First-principles data

ordered Hf₀.₅Zr₀.₅O₂ in No. 7, W-for-Hf substitution next to a native O interstitial (W_Hf–Oᵢ), polar orthorhombic phase, Hf and Zr in alternate (001) planes, charge +1, spin 1/2, about C1 symmetry, nucleus: Zr with 8 O at 2.13 to 2.46 Å, 4.4 Å from the atom with the most spin
functional: DD-PBE0 on HSE06 geometries
remark: hardly checked against measurements for such a metal; this charge is never the stable one; the isotropic part is numerically unsure by about 3 MHz; the isotropic part lacks core polarization
isotropic ⁹¹Zr hyperfine coupling a: 1.53 MHz